Q: What does HSEsol give for the neutral C vacancy (site 3 of 5) in NbWSi₃C₅ [P3m1] (calculated in a cell of 40 atoms)?
A: The near-Fermi-level density of states (DOS, window half-width ≈ 0.4 eV) is 0.260 states/eV per atom.

Task: estimate the HSE03 result for a P-on-N substitution (next to 6 Hf) in Hf₂Ti₂VN₅ [R3̄m] (x_P = 6.67%).
Answer: total spin magnetic moment of the cell 4.433 μ_B and largest atomic spin magnetic moment 1.632 μ_B